DFT results

## ordered Sn0.25Si0.75C (P-43m)
DFT-PBEsol results
E_f: 0.1 eV per atom

## Rh1 Te1 (P6_3/mmc), on the lattice of RhBi
DFT-PBEsol results
ρ0λ within the basal plane: 10.72 10⁻¹⁶ Ω m²
ρλ along the c-axis: 7.785 10⁻¹⁶ Ω m²

## As1 Ti1 (P6_3/mmc), -1% biaxial strain in the (0001) plane
DFT (LDA) results
density of states N(E) averaged over approximately EF ± 0.2 eV: 0.453 states/eV per atom

## Cl1 N1 Zr2 (P-6m2), +1.2% biaxial strain in the (0001) plane
PET-OMat-S (machine-learned potential) results
average volume per atom: 16 Å³/atom